Computed values

Zn₃(AsO₄)₂·4H₂O (P1̄, no. 2), mobile holes (h⁺)
functional: HSE06 with spin–orbit coupling
remark: The holes are so heavy that they may hop rather than move in bands, which the calculation assumes
Seebeck coefficient at 900 K (doping 1e+18 per cm³): 878 μV/K
Seebeck coefficient at 900 K (doping 1e+19 per cm³): 680 μV/K
Seebeck coefficient at 900 K (doping 1e+20 per cm³): 482 μV/K
Seebeck coefficient at 900 K (doping 1e+21 per cm³): 284 μV/K

PbNbS₂ (P6₃/mmc, no. 194)
functional: r2SCAN
states at Fermi level with spin-orbit coupling: 0.39 per eV per atom

Co₄Pt (I4/m, no. 87)
functional: r2SCAN with spin–orbit coupling
orbital moments (spins along c, Pt): 0.108 μB
orbital moments (spins along a, Pt): 0.111 μB

SrAg3F6 (Cmmm)
functional: r2SCAN shifted to the HSE06 gap
direct absorption at 589 nm: 16 per μm

C20H22F6S2Sb (P-1)
functional: r2SCAN+rVV10
energy above hull: 110 meV/atom
cohesive energy: 4.72 eV/atom
density: 1.91 g/cm³
formation energy with spin-orbit coupling: -0.404 eV/atom

Y3IrGe3 (C2/m)
functional: r2SCAN
field gradient Vzz (Ir): 22.0 ×10²¹ V/m²
field gradient's asymmetry (Ir): 0.36
quadrupole coupling size (Ir): 434 MHz
highest NQR line (Ir): 222 MHz

CeHg₃ (P6₃/mmc, no. 194)
functional: r2SCAN
states at the Fermi level per eV per atom of its element (Ce 5d): 1.34
states at the Fermi level per eV per atom of its element (Ce 4f): 0.41
states at the Fermi level per eV per atom of its element (Hg 5d): 0.021

CrNi₁₅Sb₄ (P4/mmm, no. 123)
functional: r2SCAN with spin–orbit coupling
orbital moments (spins along c, Cr): 0.018 μB
orbital moments (spins along a, Cr): 0.016 μB

AgMgPdF₆ (C2/c, no. 15)
functional: r2SCAN
magnetisation: 0.093 T

Tl₂AgU₂S₆ (C2/m, no. 12)
functional: r2SCAN+rVV10
theoretical whole band gap of the insulating spin: 1.93 eV

Zn₄B₆O₁₂S (I4̄3m, no. 217), mobile holes (h⁺)
functional: HSE06 with spin–orbit coupling
Seebeck coefficient at 600 K (doping 1e+18 per cm³): 860 μV/K
Seebeck coefficient at 600 K (doping 1e+19 per cm³): 662 μV/K
Seebeck coefficient at 600 K (doping 1e+20 per cm³): 464 μV/K
Seebeck coefficient at 600 K (doping 1e+21 per cm³): 269 μV/K

Pt₂SbTe₂ (P6₃/mmc, no. 194)
functional: r2SCAN+rVV10
field gradient Vzz (Pt): 5.36 ×10²¹ V/m²
field gradient's asymmetry (Pt): 0.00